Computed values

Task: estimate the HSE06 result for the (112̄0) facet of Ge₅SSe₃Te (R3m, #160) (7.9 Å thick layer).
Answer: surface energy σ 0.17 J m-2

Task: estimate the HSE06 result for CsAgCdTe2 (I-4m2).
Answer: calculated minimum direct energy gap 1.774 eV

Q: What does WC give for Cu-site Fe in chalcopyrite CuBSe₂ (substituted fraction x = 1/8)?
A: The net spin magnetisation per cell is 3 μ_B and the maximum local spin moment is 2.656 μ_B.

Q: What does HSE06 give for the (101̄0) facet of Y₆FeSn₂ (P6̄2m, #189) (7.0 Å thick layer)?
A: The density of electronic states g(E) within roughly 0.2 eV on either side of the Fermi level is 0.457 states/eV per atom, the spin polarization near the Fermi level is 11.05 % and the maximum local spin moment is 2.872 μ_B.